DFT results

PBEsol on HSE06 geometries predicts that Hf-site Ta in monoclinic hafnium oxide in P2$_1$/c, no. 14 (q = -1, S = 1, approximate C1 symmetry) has a total spin population on the Hf atoms of 0.35 electrons, a total spin population on the O atoms of 0.60 electrons and a total spin population on the Ta atoms of 1.05 electrons.